First-principles data

r2SCAN meta-GGA predicts that C at the Σ9 (111)/(-1-15)[1-10] asymmetric tilt grain boundary in fcc Cu (interstitial, 3.01 solute atoms per nm²) (remark: a lower structure may exist) has a d_min(C-Cu) of 2.02 Å, a C solute Bader net charge of -0.93 e and a grain boundary expansion relative to the clean boundary, measured along the boundary normal of 0.18 Å.